DFT results

HfVO4 (space group P-4m2)
functional: LDA
density: 8.372 g/cm³
mean distance to the nearest neighbour: 1.965 Å
lattice constant a: 3.416 Å
lattice constant c: 4.988 Å
mean distance from the V site to its 4 nearest neighbours: 1.931 Å